| formula | case | functional | remark | Bader charge of C (ground state) [e] | Bader charge of C (with the core hole, counting its charge) [e] | adsorbate's gain of Bader electrons with the core hole (which overstates the charge transfer) | range of the initial-state C 1s shifts over the like atoms (highest less lowest) [eV] |
|---|---|---|---|---|---|---|---|
| a-SiO2 with OH coverage of 4.1 nm⁻² | C atom (in C16H41HfN4; bonded to 3 H and C; C-C 1.53 Å; one of 7 alike) of reacted Hf(NEt2)4 (turned into C16H41HfN4 (with H from the slab, on O)), adsorption density 0.34 nm⁻² | r2SCAN on r2SCAN+rVV10 geometries | one small patch, and a learned potential made the glass; the surface is metastable, as it has a lower form; other products may be lower | 0.09 | -1.08 | 0.03 | 0.78 |